Calculated properties

In3Al4AsSb6 (space group R3m), neutral Sb interstitial, 42-atom cell, from the pure elements by HSE06 (remark: doubtful: it includes the strain energy of another functional's geometry) -> formation energy 3.29 eV
Ga10NiCe2 (space group I4/mmm), neutral Ga interstitial, 26-atom cell, from the pure elements by r²SCAN (remark: doubtful: the cells may be in different spin or electronic states, so their differences needn't come from the stated change) -> formation energy 1.82 eV
AlCo3Si5 (space group P-1), neutral Al-site vacancy, 36-atom cell, from the pure elements by GGA-PBEsol -> formation energy 2.07 eV
Mg3Ru2Ga3 (space group P-62m), neutral Ga-on-Mg antisite, 24-atom cell, from the pure elements by PET-MAD-S 1.6 (machine-learned potential) -> formation energy -0.12 eV
SnPd2Y (space group P63/mmc), neutral Pd interstitial, 32-atom cell, from the pure elements by GGA-PBEsol -> formation energy -0.23 eV
Al8HfSc3 (space group Cm), neutral Sc-site vacancy (next to 12 Al, 1 Hf and 3 Sc), 36-atom cell, from the pure elements by PET-OMAD-S (machine-learned potential) -> formation energy 2.65 eV
ZnRh9Ti2 (space group P4/mmm), neutral Rh on the Ti site, 48-atom cell, from the pure elements by r2SCAN+D3(BJ)-ATM -> formation energy 2.65 eV
AuV8Ta3 (space group P3m1), neutral Ta-site vacancy (next to 4 Ta and 12 V), 36-atom cell, from the pure elements by r²SCAN -> formation energy 6.03 eV